First-principles data

Within HSE06 on r2SCAN geometries, a Ga atom (with a share of the trapped electrons; neighbours O at 1.86, 1.94 and 1.94 Å; nearest metal Ga at 2.54 Å; 4.01 Å from the defect) at interstitial H (charge -1; as a hydroxyl; nearest metals Ga at 2.3 Å, Ga at 2.3 Å, Zn at 3.0 Å, Ga at 3.0 Å and Ga at 3.1 Å) in a-Ga-Zn-O (cation ratio Ga:Zn = 5:1) (remark: such values missed their lab check; a learned potential made the glass; the structure isn't a minimum in HSE06; metals trap two of the electrons) is found to have a quadrupole interaction constant C_Q of the ⁷¹Ga nucleus of -25.5 MHz and an asymmetry parameter η of the electric field gradient tensor of 0.53.